First-principles data

r²SCAN run on A15 V3Au (space group Pm-3n) finished: density of states within about 0.4 eV of the Fermi level = 1.334 states/eV per atom, shear modulus (Hill average) = 84.06 GPa, Young's modulus (Hill average) = 222.3 GPa, elastic constant C11 = 395.6 GPa, elastic constant C12 = 115.0 GPa, elastic constant C44 = 58.88 GPa
PBEsol run on YSeCl (space group F-43m, cubic) finished: median energy of the optical transitions = 5.325 eV, Poisson's ratio (Hill average) = 0.371
SCAN+rVV10 run on FrAg3S2 (space group P-3m1) finished: volume = 30 Å³ per atom
r²SCAN run on Ti5Ga (space group Cmmm, orthorhombic), +3% uniaxial strain along [001], other dimensions held finished: density of states within about 0.2 eV of the Fermi level = 1.253 states/eV per atom
HSE06 run on InGa2AlSb2As2 (space group Cm, monoclinic), -1% uniaxial strain along [001] finished: theoretical smallest direct gap = 0.917 eV, energy relative to the unstrained cell = 0.802 meV/atom, uniaxial stress, positive in tension = -0.939 GPa
HSE06 run on In3GaP3As (space group Amm2, orthorhombic), +3% biaxial strain in the (001) plane finished: lowest optical phonon at the zone centre (negative if imaginary) = 55.99 cm⁻¹
PBEsol+D3(BJ)-ATM run on Al3InPAsSb2 (space group Amm2, orthorhombic), on the lattice of Al3GaPAsSb2 finished: lowest optical phonon at the zone centre (negative if imaginary) = 36.08 cm⁻¹
DD-r2SCANH run on Ga4Al3PAs6 (space group R3m, rhombohedral), -1.5% uniaxial strain along [0001] finished: theoretical smallest direct gap = 1.839 eV